Computed values

α-GeTe, temperature: 300, bands: hse06, carriers: electrons, doping: 19
functional: strained cells' levels (r2SCAN, without spin-orbit coupling)
conduction-band deformation potential: 2.5 eV

rhombohedral GaAlSb2 [R3m]
functional: strained cells' levels (r2SCAN, without spin-orbit coupling)
conduction-band deformation potential: 5.2 eV

orthorhombic Cs2Zn3Se4 [Ibam], temperature: 900, bands: hse06, carriers: electrons, doping: 19
functional: strained cells' levels (r2SCAN, without spin-orbit coupling)
conduction-band deformation potential: 3.6 eV

trigonal BaCu2GeTe4 [P3121], temperature: 600, bands: hse06, carriers: electrons, doping: 19
functional: strained cells' levels (r2SCAN, without spin-orbit coupling)
conduction-band deformation potential: 2.0 eV